SevenNet-0 (machine-learned potential) gives MnFeNi2 (110) in P4/mmm (film 3.7 angstroms in thickness) a surface energy of 1.46 J/m2. PBEsol gives AuInTe2 (11-20) in P3m1 (film 4.5 angstroms in thickness) a surface energy of 0.17 J/m2. LDA predicts that hcp cobalt (0001) (film 6.0 angstroms in thickness) (remark: doubtful: it includes the strain energy of another functional's geometry) has a surface energy of 3.15 J/m2. Measurements on Co (β (HCP), P63/mmc) find a mean surface energy of 2.1 J/m². PBE gives ScYN2 (110) in P4/mmm (film 11.7 angstroms in thickness) (remark: doubtful: it includes the strain energy of another functional's geometry) a surface energy of 0.87 J/m2. CHGNet 0.3.0 (machine-learned potential) predicts that the (001) surface of Co2Si in Pnma (7.0 Å film) has a surface energy of 1.82 J/m2. RPBE+D3 predicts that PbGe5 (001) in C2/m (film 9.8 angstroms in thickness) (remark: doubtful: it includes the strain energy of another functional's geometry) has a surface energy of 0.86 J/m2. r2SCAN gives the (110) surface of CoTe2 in Pa-3 (6.7 Å film) (remark: doubtful: it includes the strain energy of another functional's geometry) a surface energy of 0.64 J/m2. rigid-ion Morse (force field) predicts that A-type scandia (0001) (film 5.6 angstroms in thickness) has a surface energy of 0.53 J/m2. MEAM (force field) gives the (010) surface of Fe3CoNi2 in C2/m (7.2 Å film) a surface energy of 2.12 J/m2. PET-OMat-S (machine-learned potential) predicts that VW2CN2 (010) in Amm2 (film 8.5 angstroms in thickness) has a surface energy of 2.56 J/m2. SevenNet-0 (machine-learned potential) gives YNi2Si2 (100) in I4/mmm (film 6.0 angstroms in thickness) a surface energy of 1.41 J/m2. PBE gives CrFeNiCu (110) in P4mm (film 5.2 angstroms in thickness) (remark: doubtful: it includes the strain energy of another functional's geometry) a surface energy of 1.95 J/m2. AM05 gives Pt3In5Ga (100) in I-4m2 (film 4.5 angstroms in thickness) (remark: doubtful: it includes the strain energy of another functional's geometry) a surface energy of 0.98 J/m2. LDA predicts that Mo2AsP (010) in Pmc2_1 (film 19.2 angstroms in thickness) (remark: doubtful: it includes the strain energy of another functional's geometry) has a surface energy of 2.62 J/m2. PET-OMat-S (machine-learned potential) predicts that ScAu3 (0001) in P6_3/mmc (film 4.8 angstroms in thickness) has a surface energy of 0.91 J/m2. PET-MAD-S 1.6 (machine-learned potential) predicts that chalcopyrite copper aluminum sulfide (110) (film 7.5 angstroms in thickness) has a surface energy of 0.61 J/m2.